Calculated properties

Compound & System & Theory & Remark & ¹⁷⁷Hf HFC principal value A$_{ii}$ (lowest in magnitude) [MHz] & ¹⁷⁷Hf principal hyperfine coupling constant (middle by magnitude) [MHz] & ¹⁷⁷Hf HFC principal value A$_{ii}$ (greatest in magnitude) [MHz] \\
\hline
baddeleyite-type HfO$_{2}$ & Nb–F defect pair (Nb$_{Hf}$–F$_{i}$), charge -2, spin 1, about C1 symmetry, nucleus: Hf with 7 O at 2.00 to 2.32 Å, 3.8 Å from the atom with the most spin & hybrid DFT (HSE06) & hardly checked against measurements for such a metal; the isotropic part lacks core polarization & 4.33 & 4.83 & 5.53 \\